{"compound": "As dangling bond (backed by one As, one Ga and one In) with added F near the interface of Al2O3 on As-terminated In0.5Ga0.5As(001)", "system": "depth 1.3 Å in In0.5Ga0.5As from interface 2, between its lower As-terminated (001) face and Al2O3", "method": "TASK", "remark": "one site in one model; a lower structure may be missing; the passivant doesn't stay bonded at the defect; the defect moves or rebonds away from this site; the same calculation in HSE06 missed its lab check", "transition level above valence band of In0.5Ga0.5As (-1/-2) [eV]": 0.07}